According to r2SCAN, the (11-20) surface of TlCrOsO6 (space group P312) (7.6 Å film) has a maximum atom-resolved spin moment of 1.720 Bohr magnetons.
According to PBEsol, FeO5PZn (space group No. 2) has a maximum atom-resolved spin moment of 3.515 Bohr magnetons.
According to HSE12s, Ba3Bi2FeO9 (space group No. 164) has a maximum atom-resolved spin moment of 4.260 Bohr magnetons.
According to HSE06, the BaFeO6Os (11-20) surface (space group No. 149) (10.2 Å thick film) (remark: doubtful) has a maximum atom-resolved spin moment of 4.065 Bohr magnetons.
According to LDA, a (100)-cut slab of GaMnPd2 (thickness ≈ 8 Å, indexed as {110} in the underlying tetragonal cell) has a maximum atom-resolved spin moment of 3.969 Bohr magnetons.
According to r2SCAN, B-Gd2O3 has a maximum atom-resolved spin moment of 6.754 Bohr magnetons.
At the r2SCAN level, a sheet of MnPt2Se6 (space group C2/m) (1 layer) shows a maximum atom-resolved spin moment of 3.344 Bohr magnetons.
According to r2SCAN, the CoPt5 (10-10) surface (space group No. 189) (4.1 Å thick film) has a maximum atom-resolved spin moment of 2.347 Bohr magnetons.
According to HSE06, Cs2F4Fe (space group No. 139) has a maximum atom-resolved spin moment of 3.577 Bohr magnetons.
According to HSE12s, the Co2GaGe (1 1 0) surface (space group No. 225) (4.0 Å thick film) (remark: doubtful) has a maximum atom-resolved spin moment of 1.923 Bohr magnetons.
According to DD-RSH-CAM, Al-site Re in AlO4W (space group No. 12) (substitution level 1/8) has a maximum atom-resolved spin moment of 1.765 Bohr magnetons.
At the HSE03 level, a neutral missing Mg atom (next to 10 Mg and 2 Y) in Mg14MnY (space group No. 187) (calculated in a cell of 32 atoms) (remark: doubtful: the result may have an error that comes from the set-up or the analysis) shows a maximum atom-resolved spin moment of 4.540 Bohr magnetons.
At the rVV10 level, I6Mn2Pb (space group No. 12) shows a maximum atom-resolved spin moment of 4.531 Bohr magnetons.
At the r2SCAN level, MnPt3O8 (space group R-3m) (remark: not the ground state) shows a maximum atom-resolved spin moment of 2.981 Bohr magnetons.
According to LDA, the (110) surface of ScCo (space group Pm-3m) (13.0 Å film) has a maximum atom-resolved spin moment of 0.055 Bohr magnetons.
According to r2SCAN+rVV10, CdMn2Br6 (space group P-31m) has a maximum atom-resolved spin moment of 4.613 Bohr magnetons.